DFT (PBEsol) gives TiW2Ir (No. 131) a bulk modulus B of 289 GPa.

PET-MAD-S 1.6 (machine-learned potential) gives ZrTi2Ru3 (No. 123) a bulk modulus B of 145 GPa.

DFT (PBEsol) gives Mg6In2N (No. 225) a bulk modulus B of 54 GPa.

When MgSiO3 (pyroxene) is measured, the bulk modulus is 107 GPa. DFT (PBEsol) gives MgSiO3 (R32) a bulk modulus B of 212 GPa.

DFT (PBEsol) predicts that LaRu2SiAs (No. 107) has a bulk modulus B of 140 GPa.

DFT (PBEsol) predicts that Li2CuAsS4 (No. 121) has a bulk modulus B of 49 GPa.

DFT (PBEsol) gives PbZn3S4 (I-42m) a bulk modulus B of 64 GPa.

PET-OMat-S (machine-learned potential) gives Ga2SSe2 (No. 109) a bulk modulus B of 26 GPa.

PET-OMat-S+D3(BJ) (machine-learned potential) predicts that Ba2I3Br (No. 115) has a bulk modulus B of 22 GPa.

DFT (PBEsol) gives AlMo5 (No. 65) a bulk modulus B of 239 GPa.

PET-MAD-S 1.6 (machine-learned potential) predicts that YTiP2 (No. 166) has a bulk modulus B of 103 GPa.

SevenNet-l3i5 (machine-learned potential) predicts that NiAg7 (No. 225) has a bulk modulus B of 113 GPa.

HISS gives AuCu2Zn (P4/mmm) a bulk modulus B of 127 GPa.

PET-OMAD-S (machine-learned potential) gives InGaSe2 (No. 160) a bulk modulus B of 46 GPa.

PET-OMat-S+D3(BJ) (machine-learned potential) predicts that Na2AgCl3 (No. 71) has a bulk modulus B of 34 GPa.

SevenNet-0 (machine-learned potential) predicts that SrSnBr6 (No. 225) has a bulk modulus B of 15 GPa.

hybrid DFT (HSE06) gives Ba2CuAuO4 (No. 123) a bulk modulus B of 41 GPa.

DFT (r2SCAN) predicts that AuAg2 (No. 71) has a bulk modulus B of 120 GPa.

PET-MAD-S 1.6 (machine-learned potential) gives K2Li2Cd2Se3S (No. 5) a bulk modulus B of 24 GPa.

PET-OMAD-S (machine-learned potential) gives TiRuAl2 (No. 216) a bulk modulus B of 154 GPa.

PET-OMat-S (machine-learned potential) gives SrZrAu2 (No. 123) a bulk modulus B of 64 GPa.

DFT (PBEsol) predicts that Ti3Al5 (No. 42) has a bulk modulus B of 105 GPa.

PET-MAD-S 1.6 (machine-learned potential) gives Zn4Cd2Te5Se (No. 8) a bulk modulus B of 45 GPa.

DFT (PBEsol) predicts that TaNbNi (No. 46) has a bulk modulus B of 221 GPa.